We ran HSE06-D3(BJ)//r2SCAN+rVV10 with a ωB97M-V cluster correction on the etch step (*Ge)2(*GeF)GeF + HCl(g) → (*Ge)2GeClF + *GeHF (HCl breaking the Ge-Ge dimer bond) on fluorine-passivated Ge(100)-2×1 surface with one fluorine atom on each dimer atom (1.28 nm² supercell) (remark: not checked against measurements) and found that its reactant adsorption energy (negative if bound) is -0.30 eV and its reaction energy from separated reactants to product is -1.07 eV.
When the etch step (*Si)3Si• + IF5(g) → (*Si)3SiF + IF4(g) (the dangling bond taking F from IF5) on H-terminated Si(111) (one H per surface Si atom) (1.15 nm² supercell) is calculated with rev-vdW-DF2//r2SCAN+rVV10 (remark: not checked against measurements), the reactant adsorption energy (negative if bound) is -0.55 eV and the reaction energy from separated reactants to separated products is -1.92 eV.
When the etch step (*O)3Si(OH) + HF(g) → (*O)2SiF(OH) + *OH (HF breaking the Si-O back bond, with a neighbouring group of the surface as the proton's relay) on amorphous SiO2 with 1.4 free OH per nm² (at the Si that starts bonded to O at 1.62, O at 1.64, O at 1.64 and O at 1.66 Å, whose 1.64 Å bond breaks, 1.45 nm² cell) is calculated with r2SCAN+rVV10 (remark: not checked against measurements; one patch of a glass that a learned potential made; one site of one small amorphous model; the surface is metastable, as it has a lower form), the reactant adsorption energy (negative if bound) is -0.65 eV and the E(product) − E(separated reactants) at the best site found is -2.32 eV.